DFT results

1. LaSbO3 (space group P21/m, monoclinic): DFT-PBE density 6.208 g/cm³, mean distance to the nearest neighbour 2.123 Å, lattice constant a 4.219 Å, lattice constant b 5.525 Å, lattice constant c 7.149 Å, β of the conventional cell 97.76 °
2. CdZn2As2 (space group P-42m, tetragonal): DFT-PBEsol density 6.023 g/cm³, mean distance to the nearest neighbour 2.568 Å, lattice constant a 5.959 Å, lattice constant c 6.103 Å, mean distance from the As site to its 6 nearest neighbours 2.608 Å
3. Ti2GeO2 (space group I-4m2, tetragonal): PBE+D3(BJ) density 4.139 g/cm³, mean distance to the nearest neighbour 1.981 Å, lattice constant a 3.102 Å, lattice constant c 16.70 Å, mean distance from the Ge site to its 4 nearest neighbours 2.694 Å
4. SnSi7 (space group P-4m2): DFT-PBE density 2.962 g/cm³, mean distance to the nearest neighbour 2.408 Å, lattice constant a 3.964 Å, lattice constant c 11.25 Å, mean distance from the Sn site to its 4 nearest neighbours 2.562 Å
5. Nb3CP2 (space group R32, rhombohedral): DFT-PBEsol density 6.852 g/cm³, mean distance to the nearest neighbour 2.414 Å, lattice constant a 5.610 Å, lattice constant c 9.407 Å, mean distance from the Nb site to its 6 nearest neighbours 2.446 Å
6. As2GaAl2N5 (space group R3m, rhombohedral): DFT-PBEsol density 4.421 g/cm³, mean distance to the nearest neighbour 1.931 Å, lattice constant a 3.126 Å, lattice constant c 45.75 Å, mean distance from the As site to its 4 nearest neighbours 2.278 Å
7. L12 YAl3 (space group Pm-3m): DFT (LDA) density 3.835 g/cm³, mean distance to the nearest neighbour 2.963 Å, lattice constant a 4.190 Å, mean distance from the Al site to its 12 nearest neighbours 2.963 Å [expt.: YAl3 (hexagonal, high-temperature): density 3.6 g/cm³]
8. cubic Cs3Sb, -1.2% [110] uniaxial strain: DFT-PBEsol density 4.692 g/cm³, mean distance to the nearest neighbour 3.903 Å, shortest distance from Sb to its first shell of neighbours 3.902 Å, longest distance from Sb to its first shell of neighbours 3.920 Å, mean transverse strain 0.410 % [expt.: unstrained Cs3Sb (cubic, Fm-3m): density 4.4 g/cm³]